Simulation summary

| Crystal | Symmetry | Case | Method | Remark | Substitution energy [eV] |
|---|---|---|---|---|---|
| Hf2Zr2S5Se3 | P3m1 | substitutional As on the S site (site 5 of 5), 1 out of 15 | r2SCAN+D3(BJ) | - | 3.06 |
| V6RhPt | Pm-3 | substitutional Co on the Rh site, 1 out of 4 | PBEsol | - | 0.55 |
| AgInTe2 | Pna21 | substitutional Pb on the In site, 1 out of 8 | LDA | doubtful: it includes the strain energy of another functional's geometry | 1.03 |
| Ga3P2As | P3m1 | substitutional Si on the Ga site (site 4 of 6), 1 out of 18 | HSE06 | doubtful: it includes the strain energy of another functional's geometry | 1.86 |